[DD-RSH-CAM] sellaite (MgF2), P at the Mg position (P(Mg)): minimum P–Mg interatomic distance in charge state -4 = 2.58 Å, off-centre displacement of the P atom at charge -4 = 1.79 Å, minimum P–Mg interatomic distance in charge state -5 = 2.53 Å, off-centre displacement of the P atom at charge -5 = 1.89 Å